{"compound": "hexagonal Co3ZnGa2", "space_group": "P6/mmm, #191", "method": "r2SCAN", "bulk modulus B0 [GPa]": 132}
{"compound": "Sc2V2C3", "space_group": "P4/mmm", "method": "r2SCAN", "bulk modulus B0 [GPa]": 177}